Calculated properties

PBEsol run on Zr at the coincidence interface of Cu(111) with bcc Ta(110), 0.78 nm² of interface per solute atom, supercell with 14:10 surface cells, rotation angle 10.2°, in-plane strains in Ta of 3.1% and -2.7% (remark: the same calculation in r2SCAN missed its lab check; an idealized interface, with no sites tried inside the Ta; the conductor would break within itself first) finished: Rice-Wang change in the work of separation per solute atom (negative if embrittling) (solute on the Cu fracture surface) = 0.14 eV
PBEsol run on interstitial N at the coincidence interface of tetragonal MoSi2(110) with β-Si3N4(0001), one impurity atom per 0.53 nm², near-coincidence match of 3:1 surface cells, in-plane rotation 29.9°, misfit accommodated by straining Si3N4 3.1% and 2.8% (remark: the same calculation in r2SCAN missed its lab check; an idealized interface, with no sites tried inside the Si3N4; the fracture surfaces are metastable; includes a transfer of charge that parted faces wouldn't have) finished: Rice-Wang change in the work of separation per solute atom (negative if embrittling) (solute on the Si3N4 fracture surface) = 0.96 eV
r2SCAN run on Ru at the metal/ceramic-type coincidence boundary joining Cu(111) to the Si-terminated (111) face of 3C-SiC, one impurity atom per 0.72 nm², near-coincidence match of 13:9 surface cells, in-plane rotation 13.9°, misfit accommodated by straining SiC -1.4% and -1.4% (remark: this method missed its lab check; an idealized interface, with no sites tried inside the SiC; the conductor would break within itself first; includes a transfer of charge that parted faces wouldn't have) finished: Rice-Wang change in the work of separation per solute atom (negative if embrittling) (solute on the SiC fracture surface) = 0.03 eV, change in the work of separation per area (solute on the SiC fracture surface) = 0.01 J/m²
r2SCAN run on interstitial F at the Σ7 (321)[-111] symmetric tilt grain boundary in CsCl-type RuAl, Γ = 1/1.00 atoms/nm² (remark: not checked against measurements; the host has moments that may be an artifact) finished: Rice-Wang change in the work of separation per solute atom (negative if embrittling) (solute at its most stable site on either fracture surface) = -3.00 eV, change in the work of separation per area (solute at its most stable site on either fracture surface) = -0.48 J/m², free-surface segregation energy from an interstitial site in bulk RuAl (negative if bound) (solute at its most stable site on either fracture surface) = -5.19 eV
r2SCAN run on Ru on a Ni site at the Σ9 (221)[1-10] symmetric tilt grain boundary of CsCl-structured NiAl, Γ = 1/0.74 atoms/nm² (remark: not checked against measurements; the cut leaves faces that lie above the crystal's plain ones) finished: Rice-Wang change in the work of separation per solute atom (negative if embrittling) (solute left where the cleavage finds it) = 0.45 eV, change in the work of separation per area (solute left where the cleavage finds it) = 0.10 J/m², free-surface segregation energy from a substitutional site in bulk NiAl (negative if bound) (solute left where the cleavage finds it) = 0.52 eV
r2SCAN run on Ta in hcp Ru at the symmetric tilt grain boundary with boundary plane (11-22) and rotation axis [1-100], Γ = 1/0.95 atoms/nm² (remark: only its sign was checked against measurements; the host has moments that may be an artifact) finished: Rice-Wang change in the work of separation per solute atom (negative if embrittling) (solute at its most stable site on either fracture surface) = -0.06 eV, change in the work of separation per area (solute at its most stable site on either fracture surface) = -0.01 J/m²
PBEsol run on O at the Σ13 (510)[001] symmetric tilt grain boundary in bcc Mo, one solute atom per 0.76 nm² (remark: only its sign in r2SCAN was checked against measurements) finished: Rice-Wang change in the work of separation per solute atom (negative if embrittling) (solute at its most stable site on either fracture surface) = -1.60 eV
RPBE run on H segregated to the coincidence interface between Rh(111) and N-terminated wurtzite AlN(000-1), one impurity atom per 0.75 nm², near-coincidence match of 4:3 surface cells, in-plane rotation 30°, misfit accommodated by straining AlN -0.1% and -0.1% (remark: the same calculation in r2SCAN missed its lab check; an idealized interface, with no sites tried inside the AlN; includes a transfer of charge that parted faces wouldn't have) finished: Rice-Wang change in the work of separation per solute atom (negative if embrittling) (solute on the AlN fracture surface) = -2.58 eV
r2SCAN run on interstitial C at the Σ5 (210)[001] symmetric tilt grain boundary in L12 Al3Sc, one solute atom per 1.12 nm² (remark: not checked against measurements) finished: Rice-Wang change in the work of separation per solute atom (negative if embrittling) (solute at its most stable site on either fracture surface) = -0.58 eV, change in the work of separation per area (solute at its most stable site on either fracture surface) = -0.08 J/m², free-surface segregation energy from an interstitial site in bulk Al3Sc (negative if bound) (solute at its most stable site on either fracture surface) = -0.99 eV
RPBE run on F segregant at the Ti-terminated Ir(111)/TiN(111) coincidence interface, one impurity atom per 1.02 nm², near-coincidence match of 16:13 surface cells, in-plane rotation 13.9°, misfit accommodated by straining TiN 0.8% and 0.8% (remark: the same calculation in r2SCAN missed its lab check; an idealized interface, with no sites tried inside the TiN; the conductor would break within itself first) finished: Rice-Wang change in the work of separation per solute atom (negative if embrittling) (solute on the TiN fracture surface) = -4.42 eV
PBEsol run on Si segregated at the Σ3 (112)[1-10] symmetric tilt grain boundary in fcc Rh, Γ = 1/0.71 atoms/nm² (remark: only its sign in r2SCAN was checked against measurements) finished: Rice-Wang change in the work of separation per solute atom (negative if embrittling) (solute left where the cleavage finds it) = -0.33 eV
PBEsol run on W substituting for Ir at the Σ5 (310)[001] symmetric tilt grain boundary in CsCl-type IrAl, one solute atom per 0.85 nm² (remark: not checked against measurements) finished: Rice-Wang change in the work of separation per solute atom (negative if embrittling) (solute at its most stable site on either fracture surface) = 0.53 eV